DFT results

Q: What does the study of adsorption in HSE06 (starting from r2SCAN's structures) give for the (001) facet of Ca2O7V2 [P-1] (slab: large)?
A: The energy of adsorption of H2O from the Heyd–Scuseria–Ernzerhof (HSE06) functional is -0.82 eV.

Q: What does the study of adsorption in HSE06 (starting from r2SCAN's structures) give for the (01-1) facet of AlO4V [P-1]?
A: The energy of adsorption of H2O from the Heyd–Scuseria–Ernzerhof (HSE06) functional is -1.44 eV, the energy of adsorption of NH3 from the Heyd–Scuseria–Ernzerhof (HSE06) functional is -1.58 eV and the adsorption energy of H2O relative to that of NH3 at the HSE06 level is 0.14 eV.

Task: estimate the the study of adsorption in HSE06 (starting from r2SCAN's structures) result for the (023) facet of pseudobrookite-type CoO5Ti2.
Answer: energy of adsorption of H2O from the Heyd–Scuseria–Ernzerhof (HSE06) functional -0.58 eV, energy of adsorption of NH3 from the Heyd–Scuseria–Ernzerhof (HSE06) functional -0.84 eV and adsorption energy of H2O relative to that of NH3 at the HSE06 level 0.26 eV

Q: What does the study of adsorption in HSE06 (starting from r2SCAN's structures) give for the (10-11) facet of Cs2I6O18Pt [R-3]?
A: The energy of adsorption of H2O from the Heyd–Scuseria–Ernzerhof (HSE06) functional is -0.71 eV.